{"formula": "bare Cu(111)", "case": "Cl atom (bonded to Ta) of intact adsorbed TaCl5, coverage 1.14 per nm²", "xc": "r2SCAN ΔSCF on r2SCAN+rVV10 geometries", "remark": "not checked against measurements", "initial-state part of the Cl 2p3/2 shift (relative to Cl bonded to Ta in gaseous TaCl5, a mean over 5 such atoms, after adding the adsorbate-free surface's work function) [eV]": -0.85}